Computed values

[transition-state theory on rev-vdW-DF2//r2SCAN+rVV10 (no better than guessing on published processes)] pristine Mo(110) compared to a-SiO₂ with a surface OH density of 4.1 per nm², initial uptake of tricarbonyl(trimethylenemethane)ruthenium after the inhibitor ethanol (100 Pa; a full layer wherever it stays), precursor pressure of 10 Pa (remark: this method missed its lab check on sticking probabilities; first steps on ideal surfaces, not a film's selectivity; one patch of a glass that a learned potential made; the limits are for a further step that takes 1 s or no time; the reference surface relaxed to a lower form; the slab has a lower form; this approach missed its lab check on selectivity; uptake on Mo(110) is rough): lower limit of log10 of the uptake-rate ratio Mo(110)/SiO₂ at 250 °C = -1.3, lower limit of log10 of the uptake-rate ratio Mo(110)/SiO₂ at 350 °C = -1.3, upper bound for the uptake rate on Mo(110) relative to that on SiO₂, as log10, at 250 °C = 1.1, upper bound for the uptake rate on Mo(110) relative to that on SiO₂, as log10, at 350 °C = 2.8